DFT results

r²SCAN predicts that Ti4Cr2Zn3C3 (C2/c) has an E_f of -0.45 eV atom⁻¹.